With r²SCAN+rVV10, we obtain for a Cl atom (bonded to B, and to Ir of the surface; one of 2 alike) of intact adsorbed BCl3 on bare Ir(111) (coverage 0.98 per nm²) (remark: at best metastable, as a reacted form is lower) a d(Cl–B) of 1.97 Å, a chlorine–iridium bond distance to the surface of 2.42 Å and a height above the topmost non-hydrogen atom of the adsorbate-free surface of 2.4 Å.